First-principles data

| Formula | Space group | Functional | States at the Fermi level [per eV per atom] |
|---|---|---|---|
| intermetallic Mg6Ni2Rh | Immm | r2SCAN | 0.46 |